* cubic BAs in F-43m, full screw dislocation, dislocation with b = 1/2⟨110⟩ lying along ⟨110⟩, lowest-lying core structure located, periodic dipole model, 17 Å between cores: r²SCAN (remark: not checked against measurements) min. core bond angle 85 degrees, θ_max at the core 130 degrees, (ΔV/V_bulk)_min of the atomic Voronoi cells at the core -10.0 %, maximum change in atomic Voronoi volume relative to bulk at the dislocation core 14.1 %
* the reaction Al(Me-amd)* → Al* + Me-amd* on Al-terminated RuAl(100), Me-amd: N,N'-dimethylacetamidinate: optB88-vdW//rev-vdW-DF2 (remark: this method puts whole depositions too far uphill) reaction energy with each species adsorbed separately -0.07 eV
* bare C54 TiSi2(001) surface, HfCl4 adsorbed on a full inhibitor layer of acetylacetone (enol) (bound by Hacac → C5H7O2* + H*; 2.6 per nm²), less one molecule per cell,, lateral cell area: 1.57 nm²: transition-state theory on optB88-vdW//r2SCAN+rVV10 (remark: not checked against measurements; the slab has a lower form; with estimated vibrations) Arrhenius activation energy E_a,des for desorption of the intact molecule, T = 250 °C 2.82 eV, log10[k_des,mol (s⁻¹)] at 150 °C -15.9, log10[k_des,mol (s⁻¹)] at 250 °C -9.5, log10[k_des,mol (s⁻¹)] at 350 °C -5.2
* hydroxylated β-Ga2O3(010) (initially 5.8 terminal and 5.8 bridging OH/nm²) with 0.7 OH/nm² replaced by F, reaction OH(surface) + 1/2 F2(g) → F(surface) + 1/2 O2(g) + 1/2 H2(g), lateral cell area of 1.37 nm²: rev-vdW-DF2//r2SCAN+rVV10 (remark: not checked against measurements) coverage-averaged reaction energy, 0 → this coverage -0.67 eV
* amorphous SiO2 with 4.1 OH per nm², MoCl5 adsorbed on a full inhibitor layer of pivalic acid (bound by tBuCOOH + OH* → C5H9O2* + H2O; 2.8 per nm²), less one molecule per cell,, 1.45 nm² cell: r2SCAN+rVV10 (remark: not checked against measurements; one patch of a glass that a learned potential made; the slab has a lower form) energy change on adsorption of the intact molecule (negative if bound) -1.04 eV
* oxygen interstitial defect in amorphous In-Ga-Zn oxide of metal composition In:Ga:Zn = 5:1:6, at a site where it rests at charge 0 as a peroxide ion, with O bonded to Zn at 2.05 Å, Zn at 2.16 Å, In at 2.22 Å, and O bonded to Zn at 1.94 Å, Zn at 2.24 Å, In at 2.32 Å, Zn at 2.46 Å, Fermi level at the conduction band minimum, against ½O2: DD-PBE0 (remark: a learned potential made the glass; not checked against measurements, and a related check on crystals missed; one site in one model) E_f (q = 0) 0.96 eV, E_f (q = -2) -1.05 eV
* gas-phase dissociative electron attachment e⁻ + HfMeF2 → HfMeF⁻ + F: B2GP-PLYP-D3(BJ)//ωB97X-D3(BJ) (remark: not checked against measurements) thermochemical threshold at 0 K 6.28 eV
* reaction cod* → cyclo[CH2CH2CHCHCH2CHCHCH]* + H* on Al/Ir-terminated IrAl(110), cod: 1,5-cyclooctadiene: RPBE//rev-vdW-DF2 (remark: not checked against measurements) reaction energy with each species adsorbed separately 0.18 eV
* a-Al2O3 functionalized with OH at 7.2 groups/nm², O atom (bonded to C, and to Al of the surface) of intact adsorbed benzaldehyde, adsorbed at an areal density of 0.90/nm²: HSE06 ΔSCF on r2SCAN+rVV10 geometries (remark: not checked against measurements; one small patch, and a learned potential made the glass; the surface is metastable, as it has a lower form; less sure, as electrons probably drifted into a level that the hole pulls down) core-level O 1s binding-energy shift (relative to O bonded to C in gaseous benzaldehyde) 0.61 eV
* clean Si(100)-p(2×2) with buckled dimers, N atom (in C6H18N3Sn; bonded to 2 C and Sn) of reacted Sn(NMe2)4 (split into C6H18N3Sn (on Si) and C2H6N (on Si)), adsorbed at an areal density of 0.85/nm²: HSE06 ΔSCF on r2SCAN+rVV10 geometries (remark: its lab check passed, but had no case like this; other products may be lower) N 1s binding energy (referenced to the vacuum level of the adsorbate-free surface, calibrated to one measured line) 403.10 eV
* cubic Nb in Im-3m, Be at a substitutional site (Be_Nb): LAK + defect scattering theory dρ_0/dc (c → 0) 4.90 μΩ cm per at.%
* In-Ga-Zn oxide (amorphous, 5:1:3 metal atomic ratio), In atom (bonded to 5 O; 3.67 Å from the defect) at an O vacancy holding one H (charge +1; as H on metal; the missing O was bonded to 3 In and 1 Zn; nearest metals In at 2.0 Å, In at 2.2 Å, Zn at 2.2 Å, In at 2.7 Å and In at 3.5 Å): LAK on r2SCAN geometries (remark: such values missed their lab check, which had only other elements; a learned potential made the glass) ¹¹⁵In quadrupole coupling C_Q (eQV_zz/h) -158 MHz
* ZrO2 (amorphous), one N2 molecule, most stable location in one simulation box, center-to-nearest-atom distance in undisturbed glass: 0.74 Å, shortest contact: N···Zr 2.43 Å: PBE0-D3(BJ) on r2SCAN+rVV10 geometries (remark: not checked against measurements; a learned potential made the glass; bonds of the glass change; for the intact gas, which may also react with the glass) incorporation energy relative to the isolated gas species (negative if bound) 1.74 eV
* W(CO)6/anatase-TiO2(101), clean surface, not dissociated, surface concentration 0.86E14 cm-2: ωB97M-V//r2SCAN+rVV10 (remark: not checked against measurements) electronic adsorption energy ΔE_ads, exothermic negative -0.93 eV
* step NH3* + F* → NH2* + HF* on Mo(321) with a preadsorbed F coverage of 7.2 nm⁻², simulation cell of 1.11 nm² in the surface plane: harmonic transition-state theory on r2SCAN+rVV10//rev-vdW-DF2 (remark: the same calculation in rev-vdW-DF2 missed its lab check on clean surfaces' barriers; an adsorbed state may be short-lived) log10 of the reverse rate constant in s⁻¹ at 300 °C, per site at unit coverages 10.0
* bare CoSi2(111), ending in a Si-Co-Si trilayer, F atom (bonded to C; one of 3 alike) of intact adsorbed CF3, coverage 0.91 per nm²: r2SCAN+rVV10 (remark: at best metastable, as a reacted form is lower) d(F–C) 1.35 angstrom, perpendicular height above the outermost heavy atom of the adsorbate-free substrate 2.4 angstrom